Computed values

Crystal	System	Functional	Remark	Result
gadolinium-doped Hf₀.₅Zr₀.₅O₂ in the polar Pca2_1 phase, Gd on 12.5% of cation sites with compensating V_O on 3.12% of O sites	(001) film at -2% biaxial strain, one quasi-random Hf14Zr14Gd4O62 cell	DFT-PBEsol	not checked against measurements	a 5.152 Å; b-axis lattice parameter 4.979 Å; c-axis lattice parameter 5.201 Å
Si(nPr)Cl3 adsorbed on bare Ru(0001)	coverage 0.99 per nm², reacted: split into SiC3H7Cl2 (on Ru) and Cl (on Ru), 1 Si-Cl bond opened	r2SCAN+rVV10	this method missed its lab check; other products may be lower	E_ads for reactive adsorption from the gas phase (negative if exothermic) -3.35 eV